DFT results

Formula; Case; Method; Remark; Isotropic hyperfine constant a_iso of ¹³⁹La [MHz]; Anisotropic ¹³⁹La hyperfine coupling constant b (A∥ = a + 2b) [MHz]
monoclinic ZrO2; complex of La substituting for Zr and Ta substituting for Zr (La_Zr–Ta_Zr), charge -1, spin 1/2, about C1 symmetry, nucleus: La with 7 O at 2.27 to 2.46 Å, part of the defect, 3.38 Å from the atom with the most spin; PBEsol on HSE06 geometries; "hardly checked against measurements for such a metal; the isotropic part lacks core polarization"; -0.84; 0.65